{"formula": "Ni5Co2Pt4", "sg": "Cm", "xc": "HSE", "net moment [μB/atom]": 0.9}
{"formula": "tetragonal MnFe4Pt4Ni", "sg": "P4mm", "xc": "WC", "net moment [μB/atom]": 1.7}
{"formula": "TiFe4Ir", "sg": "F-43m", "case": "spins parallel", "xc": "LDA (VWN)", "net moment [μB/atom]": 1.0}
{"formula": "tetragonal YFeCd5", "sg": "P4/mmm", "xc": "HSE", "remark": "not the ground state", "net moment [μB/atom]": 0.0}
{"formula": "rhombohedral PbVF6", "sg": "R-3m", "xc": "DFT-LDA", "net moment [μB/atom]": 0.1}
{"formula": "monoclinic FePdNi4", "sg": "C2/m", "xc": "PBEsol+SOC", "net moment [μB/atom]": 0.9}
{"formula": "monoclinic NaCrHfTe4", "sg": "Cm", "xc": "DFT-LDA", "net moment [μB/atom]": 0.4}
{"formula": "rhombohedral Ca3NiMnO6", "sg": "R-3c", "xc": "mTASK", "remark": "not the ground state", "net moment [μB/atom]": 0.5}
{"formula": "D019 Fe3Ge", "sg": "P63/mmc", "case": "spins parallel", "lab value": "Fe3Ge (Ni3Sn type, P63/mmc): saturation moment per atom 1.43 μB", "xc": "mBEEF", "net moment [μB/atom]": 1.8}
{"formula": "tetragonal MnNi5Al", "sg": "P4/mmm", "xc": "GGA-PBEsol", "remark": "not the ground state", "net moment [μB/atom]": 0.0}
{"formula": "double perovskite La2ZnIrO6", "case": "under 7.5 GPa pressure", "xc": "GGA-PBEsol", "net moment [μB/atom]": 0.1}
{"formula": "orthorhombic Tl2Co2Ga2O9", "sg": "Pbam", "xc": "r²SCAN", "net moment [μB/atom]": 0.0}
{"formula": "RuFe2ZnC", "sg": "P4/mmm", "case": "at 10 GPa", "xc": "LDA+SOC", "net moment [μB/atom]": 0.6}
{"formula": "cubic Ag2ReCl6 (silver hexachlororhenate)", "sg": "Fm-3m", "xc": "r²SCAN", "net moment [μB/atom]": 0.3}
{"formula": "Fe4Co3PdB4", "sg": "Amm2", "case": "+1.8% shear strain between [100] and [010]", "xc": "r²SCAN", "net moment [μB/atom]": 1.1}
{"formula": "tetragonal Fe6PtGe", "sg": "P4/mmm", "xc": "v2-sregTM", "net moment [μB/atom]": 1.8}